First-principles data

Compound	Space group	Theory	E_surf [J m⁻²]
Sc3SbO (111) surface	Pm-3m	r2SCAN+rVV10	1.01